We ran DFT (r2SCAN) on Cd substituting for Ga (next to 3 As and 1 P) in Ga3AlPAs3 in Pmm2 (1 in 12) (remark: doubtful) and found that its ΔE_sub is 1.30 eV.
We ran GAM on Li substituting for Cu in ScCu4Sn in F-43m (1 in 16) (remark: doubtful: it includes the strain energy of another functional's geometry) and found that its ΔE_sub is 0.40 eV.
When Hf replacing Zr (Hf_{Zr}) in Sc-Zr-Al compound ScZr2Al in P4/mmm (1/16 substitution) is calculated with hybrid DFT (HSE06) (remark: doubtful: it includes the strain energy of another functional's geometry), the ΔE_sub is 0.17 eV.
When Ga substituting for Nb in delta′-NbN in P63/mmc (1 in 24) is calculated with DFT-PBEsol, the ΔE_sub is 3.81 eV.
When Pt replacing Ag (Pt_{Ag}) in Sr-Ag-Cu compound Sr6AgCu in P-31c (1/4 substitution) is calculated with DFT (r2SCAN), the ΔE_sub is -1.87 eV.
When Ge substituting for N in 3R β-CuCNS in R3m (1 in 13) is calculated with r2SCAN+rVV10 (remark: doubtful: it includes the strain energy of another functional's geometry), the ΔE_sub is 3.67 eV.
When As replacing S (As_{S}) (site 2 of 3) in Hf3Ta2S3Se7 in P3m1 (1/9 substitution) is calculated with optB88-vdW (remark: doubtful: it includes the strain energy of another functional's geometry), the ΔE_sub is 2.70 eV.
We ran r2SCAN+SOC on Ge replacing Ga (Ge_{Ga}) (next to 4 As) in In2Ga2As3Sb in Pmm2 (1/8 substitution) (remark: doubtful: the k-mesh, or the interpolation on it, may be too coarse) and found that its ΔE_sub is 1.21 eV.